CaZn3SeTeS2 in Pmm2 was studied in HSE06, where its calculated energy band gap equals 1.99 eV. ordered PbSe0.6Te0.4 in Immm was studied in TASK, where its calculated energy band gap equals 1.33 eV. Within HSE06, Al3P2As in I-4m2 (+1.5% (001) biaxial strain, out-of-plane dimension fixed) is found to have a calculated energy band gap of 2.19 eV. Within evGW0@PBEsol, Na2PbCdCl6 in R3 (+1.5% uniaxial strain along [1-100]) is found to have a calculated energy band gap of 5.55 eV. In4AgNi in P4/mmm was studied in r2SCAN+rVV10, where its calculated energy band gap equals 0.00 eV. Within LDA, α-tin ((001) in-plane biaxial strain of +1.2%) is found to have a calculated energy band gap of 0.00 eV. When unstrained Sn (α, Fd-3m) is measured, the band gap is 0.0 eV (0 K). Within N12-SX, lithium hexafluorotantalate (LiTaF6) in Fm-3m is found to have a calculated energy band gap of 8.63 eV. CsInS2 in I4/mcm was studied in PBEsol, where its calculated energy band gap equals 2.12 eV. Within r²SCAN, CuAgSr2S4 in C2/m is found to have a calculated energy band gap of 0.26 eV. Within PBEsol, HgCd2Se2Te in P3m1 is found to have a calculated energy band gap of 0.00 eV. magnesium boron nitride (Mg3BN3) in P6_3/mmc ((0001) in-plane biaxial strain of +0.75%) was studied in HSE06, where its calculated energy band gap equals 2.50 eV. Within PBEsol, CdAu2GeSeSTe2 in Cm is found to have a calculated energy band gap of 0.00 eV. ordered Sn1.5Si1.5Pb in Amm2 (at 3 GPa) was studied in mBEEF, where its calculated energy band gap equals 0.00 eV. Within mBJ, ZnCd2MgO4 in R3m ([0001]–[11-20] shear strain: +5.4%) is found to have a calculated energy band gap of 1.73 eV. Li2TlBiI4Br2 in P1 was studied in DD-PBE0, where its calculated energy band gap equals 3.67 eV. Within HSEsol, Zr2VB4 in Immm (on the lattice of Ta2VB4) is found to have a calculated energy band gap of 0.00 eV.